Simulation summary

[r²SCAN+rVV10 shifted to the HSE06 gap] Pb2InBr5 (P21/c): onset of direct absorption at 1 per μm = 3.27 eV, computed onset above band gap = 0.19 eV, onset of direct absorption at 10 per μm = 3.53 eV, direct absorption at 589 nm = 0.00 per μm, efficiency of an ideal solar cell 0.5 μm thick by direct absorption = 2.4 %
[r²SCAN shifted to the HSE06 gap] SrVTeO₆ (P312, #149): onset of direct absorption at 1 per μm = 3.06 eV, computed onset above band gap = 0.06 eV, onset of direct absorption at 10 per μm = 4.51 eV, direct absorption at 589 nm = 0.00 per μm, efficiency of an ideal solar cell 0.5 μm thick by direct absorption = 3.2 %
[r²SCAN shifted to the HSE06 gap] Sr₃AcRhO₆ (R3̄c, #167): onset of direct absorption at 1 per μm = 3.76 eV, computed onset above band gap = 0.14 eV, onset of direct absorption at 10 per μm = 4.08 eV, direct absorption at 589 nm = 0.00 per μm, efficiency of an ideal solar cell 0.5 μm thick by direct absorption = 0.4 %
[r²SCAN shifted to the HSE06 gap] CsCd(SCN)₃ (P2₁/c, #14): onset of direct absorption at 1 per μm = 4.36 eV, computed onset above band gap = 0.15 eV, onset of direct absorption at 10 per μm = 4.62 eV, direct absorption at 589 nm = 0.00 per μm, efficiency of an ideal solar cell 0.5 μm thick by direct absorption = 0.0 %
[r²SCAN+U shifted to the HSE06 gap] PbFe3(P2O7)2 (P21/c): onset of direct absorption at 1 per μm = 4.50 eV, computed onset above band gap = 0.62 eV, onset of direct absorption at 10 per μm = 6.00 eV, direct absorption at 589 nm = 0.00 per μm, efficiency of an ideal solar cell 0.5 μm thick by direct absorption = 0.0 %
[r²SCAN shifted to the HSE06 gap] Y₂SeF₄ (R3̄m, #166): onset of direct absorption at 1 per μm = 4.30 eV, computed onset above band gap = 0.04 eV, onset of direct absorption at 10 per μm = 4.66 eV, direct absorption at 589 nm = 0.00 per μm, efficiency of an ideal solar cell 0.5 μm thick by direct absorption = 0.0 %
[r²SCAN+rVV10 shifted to the HSE06 gap] CaAl₂(NH₂)₈ (Pc, #7): onset of direct absorption at 1 per μm = 5.05 eV, computed onset above band gap = 0.25 eV, onset of direct absorption at 10 per μm = 6.42 eV, direct absorption at 589 nm = 0.00 per μm, efficiency of an ideal solar cell 0.5 μm thick by direct absorption = 0.0 %
[r²SCAN+U shifted to the HSE06 gap] Ba₂MnTaO₆ (Pnma, #62): onset of direct absorption at 1 per μm = 3.02 eV, computed onset above band gap = 0.27 eV, onset of direct absorption at 10 per μm = 3.11 eV, direct absorption at 589 nm = 0.00 per μm, efficiency of an ideal solar cell 0.5 μm thick by direct absorption = 3.9 %
[r²SCAN shifted to the HSE06 gap] NaRaCuF₆ (P312, #149): onset of direct absorption at 1 per μm = 4.22 eV, computed onset above band gap = 0.00 eV, onset of direct absorption at 10 per μm = 4.29 eV, direct absorption at 589 nm = 0.00 per μm, efficiency of an ideal solar cell 0.5 μm thick by direct absorption = 0.0 %
[r²SCAN+rVV10 shifted to the HSE06 gap] C₄H₁₆Cl₄N₂O₂Pd (P2₁/c, #14): onset of direct absorption at 1 per μm = 3.65 eV, computed onset above band gap = 0.08 eV, onset of direct absorption at 10 per μm = 3.89 eV, direct absorption at 589 nm = 0.00 per μm, efficiency of an ideal solar cell 0.5 μm thick by direct absorption = 0.6 %
[r²SCAN+U shifted to the HSE06 gap] Fr₂MnF₄ (I4/mmm, #139): onset of direct absorption at 1 per μm = 6.30 eV, computed onset above band gap = 1.76 eV, onset of direct absorption at 10 per μm = 7.62 eV, direct absorption at 589 nm = 0.00 per μm, efficiency of an ideal solar cell 0.5 μm thick by direct absorption = 0.0 %
[r²SCAN shifted to the HSE06 gap+SOC] ordered Cs₀.₂Rb₀.₈I (R3̄m, #166): onset of direct absorption at 1 per μm = 4.64 eV, computed onset above band gap = 0.02 eV, onset of direct absorption at 10 per μm = 5.37 eV, direct absorption at 589 nm = 0.00 per μm, efficiency of an ideal solar cell 0.5 μm thick by direct absorption = 0.0 %
[r²SCAN+U+rVV10 shifted to the HSE06 gap] NaMnInCl₄ (P2₁/m, #11): onset of direct absorption at 1 per μm = 4.49 eV, computed onset above band gap = 0.27 eV, onset of direct absorption at 10 per μm = 4.57 eV, direct absorption at 589 nm = 0.00 per μm, efficiency of an ideal solar cell 0.5 μm thick by direct absorption = 0.0 %
[r²SCAN+rVV10 shifted to the HSE06 gap] InAlS3 (Cmc21): onset of direct absorption at 1 per μm = 3.22 eV, computed onset above band gap = 0.21 eV, onset of direct absorption at 10 per μm = 3.73 eV, direct absorption at 589 nm = 0.00 per μm, efficiency of an ideal solar cell 0.5 μm thick by direct absorption = 2.6 %
[r²SCAN+rVV10 shifted to the HSE06 gap] CsPbHoBr6 (P312) (remark: 4f levels left out): onset of direct absorption at 1 per μm = 4.89 eV, computed onset above band gap = 0.01 eV, onset of direct absorption at 10 per μm = 4.99 eV, direct absorption at 589 nm = 0.00 per μm, efficiency of an ideal solar cell 0.5 μm thick by direct absorption = 0.0 %
[r²SCAN+rVV10 shifted to the HSE06 gap] Cm₂BrCl₅ (Pm, #6): onset of direct absorption at 1 per μm = 5.27 eV, computed onset above band gap = 0.02 eV, onset of direct absorption at 10 per μm = 5.35 eV, direct absorption at 589 nm = 0.00 per μm, efficiency of an ideal solar cell 0.5 μm thick by direct absorption = 0.0 %
[r²SCAN+rVV10 shifted to the HSE06 gap] C₂₂H₁₈CoN₂O₁₀ (P1̄, #2): onset of direct absorption at 1 per μm = 3.06 eV, computed onset above band gap = 0.01 eV, onset of direct absorption at 10 per μm = 3.10 eV, direct absorption at 589 nm = 0.00 per μm, efficiency of an ideal solar cell 0.5 μm thick by direct absorption = 3.7 %
[r²SCAN shifted to the HSE06 gap] Na5InO4 (Pmmn): onset of direct absorption at 1 per μm = 3.33 eV, computed onset above band gap = 0.02 eV, onset of direct absorption at 10 per μm = 3.73 eV, direct absorption at 589 nm = 0.00 per μm, efficiency of an ideal solar cell 0.5 μm thick by direct absorption = 2.1 %
[r²SCAN+rVV10 shifted to the HSE06 gap] C₆H₁₆Cl₄N₄Pt (P2₁/c, #14): onset of direct absorption at 1 per μm = 3.78 eV, computed onset above band gap = 0.64 eV, onset of direct absorption at 10 per μm = 4.56 eV, direct absorption at 589 nm = 0.00 per μm, efficiency of an ideal solar cell 0.5 μm thick by direct absorption = 0.9 %
[r²SCAN shifted to the HSE06 gap+SOC] Pb₅I₂F₈ (R3m, #160): onset of direct absorption at 1 per μm = 3.71 eV, computed onset above band gap = 0.72 eV, onset of direct absorption at 10 per μm = 3.93 eV, direct absorption at 589 nm = 0.00 per μm, efficiency of an ideal solar cell 0.5 μm thick by direct absorption = 0.5 %
[r²SCAN+U+rVV10 shifted to the HSE06 gap] V₃OF₁₁ (P1, #1): onset of direct absorption at 1 per μm = 3.56 eV, computed onset above band gap = 0.05 eV, onset of direct absorption at 10 per μm = 4.09 eV, direct absorption at 589 nm = 0.00 per μm, efficiency of an ideal solar cell 0.5 μm thick by direct absorption = 1.0 %
[r²SCAN+rVV10 shifted to the HSE06 gap] C₁₃H₁₅N₃S (Cc, #9): onset of direct absorption at 1 per μm = 3.62 eV, computed onset above band gap = 0.04 eV, onset of direct absorption at 10 per μm = 3.67 eV, direct absorption at 589 nm = 0.00 per μm, efficiency of an ideal solar cell 0.5 μm thick by direct absorption = 0.8 %
[r²SCAN shifted to the HSE06 gap] Mg₂(BO₃)F (R3̄c, #167): onset of direct absorption at 1 per μm = 6.75 eV, computed onset above band gap = 0.54 eV, onset of direct absorption at 10 per μm = 9.05 eV, direct absorption at 589 nm = 0.00 per μm, efficiency of an ideal solar cell 0.5 μm thick by direct absorption = 0.0 %
[r²SCAN+rVV10 shifted to the HSE06 gap] C₁₂H₁₂O₂ (P2₁/c, #14): onset of direct absorption at 1 per μm = 3.50 eV, computed onset above band gap = 0.05 eV, onset of direct absorption at 10 per μm = 3.63 eV, direct absorption at 589 nm = 0.00 per μm, efficiency of an ideal solar cell 0.5 μm thick by direct absorption = 1.2 %
[r²SCAN shifted to the HSE06 gap] schafarzikite-type MgSb₂O₄: onset of direct absorption at 1 per μm = 3.67 eV, computed onset above band gap = 0.25 eV, onset of direct absorption at 10 per μm = 4.43 eV, direct absorption at 589 nm = 0.00 per μm, efficiency of an ideal solar cell 0.5 μm thick by direct absorption = 0.7 %
[r²SCAN+rVV10 shifted to the HSE06 gap] K₂MgTe₂ (Ibam, #72): onset of direct absorption at 1 per μm = 3.44 eV, computed onset above band gap = 0.18 eV, onset of direct absorption at 10 per μm = 4.09 eV, direct absorption at 589 nm = 0.00 per μm, efficiency of an ideal solar cell 0.5 μm thick by direct absorption = 1.4 %
[r²SCAN+U+rVV10 shifted to the HSE06 gap] Mn3SnBr8 (R-3m): onset of direct absorption at 1 per μm = 3.79 eV, computed onset above band gap = 0.36 eV, onset of direct absorption at 10 per μm = 4.15 eV, direct absorption at 589 nm = 0.00 per μm, efficiency of an ideal solar cell 0.5 μm thick by direct absorption = 0.3 %
[r²SCAN shifted to the HSE06 gap] AmCm3(PO4)4 (Cm): onset of direct absorption at 1 per μm = 5.06 eV, computed onset above band gap = 1.50 eV, onset of direct absorption at 10 per μm = 7.72 eV, direct absorption at 589 nm = 0.00 per μm, efficiency of an ideal solar cell 0.5 μm thick by direct absorption = 0.1 %
[r²SCAN+rVV10 shifted to the HSE06 gap] SrCa3Se4 (P4/mmm): onset of direct absorption at 1 per μm = 3.76 eV, computed onset above band gap = 0.79 eV, onset of direct absorption at 10 per μm = 3.93 eV, direct absorption at 589 nm = 0.00 per μm, efficiency of an ideal solar cell 0.5 μm thick by direct absorption = 0.6 %
[r²SCAN+U shifted to the HSE06 gap] KMn(CO₃)(PO₄) (P2₁, #4): onset of direct absorption at 1 per μm = 3.68 eV, computed onset above band gap = 0.20 eV, onset of direct absorption at 10 per μm = 3.75 eV, direct absorption at 589 nm = 0.00 per μm, efficiency of an ideal solar cell 0.5 μm thick by direct absorption = 0.8 %
[r²SCAN shifted to the HSE06 gap] NaNp₂F₉ (Pnma, #62): onset of direct absorption at 1 per μm = 3.85 eV, computed onset above band gap = 0.12 eV, onset of direct absorption at 10 per μm = 4.19 eV, direct absorption at 589 nm = 0.00 per μm, efficiency of an ideal solar cell 0.5 μm thick by direct absorption = 0.2 %
[r²SCAN+rVV10 shifted to the HSE06 gap] Cs₂RbH₃ (P3̄m1, #164): onset of direct absorption at 1 per μm = 3.36 eV, computed onset above band gap = 0.02 eV, onset of direct absorption at 10 per μm = 3.89 eV, direct absorption at 589 nm = 0.00 per μm, efficiency of an ideal solar cell 0.5 μm thick by direct absorption = 1.9 %